Simulation summary

substitutional B at a site 2.1 Å below the Cu(111) surface / rev-vdW-DF2 / B z-coordinate relative to the top atoms of the clean slab (positive towards vacuum): -2.47 angstrom / B displacement from the ideal lattice site: 0.55 angstrom / r(B–nearest Cu): 2.17 angstrom / AIM atomic charge q_B: -0.23 e / maximal displacement magnitude among host atoms: 0.54 angstrom